DFT results

- Ti$_3$Co$_2$Au (P4/mmm): r2SCAN intensity reflection coefficient at 450 nm 51 %, intensity reflection coefficient at 550 nm 43 %, intensity reflection coefficient at 633 nm 47 %, intensity reflection coefficient at 650 nm 48 %
- SrLa$_3$Al$_8$ (R3m): r2SCAN shortest Al–Al bond length 2.86 angstrom, d$_{NN}$(La–Al) 3.36 angstrom, d$_{NN}$(Sr–Al) 3.38 angstrom
- Cs$_5$PuO$_6$ (C2/m): r2SCAN electron effective mass m$_n$* (density of states) 17 m0, electron effective density of states (Nc) at 300 K 1.8e+21 cm⁻³, separation between the lowest conduction band and the next one of the same spin 0.00 eV, exchange splitting between the conduction band minima of the two spin channels 0.17 eV, m$_h$* 2.5 m0, m$_{dh}$* 3.4 m0
- C$_6$H$_6$N$_4$O$_8$ (P$\bar{1}$): r2SCAN+rVV10 energy offset between the first and second valence bands 0.13 eV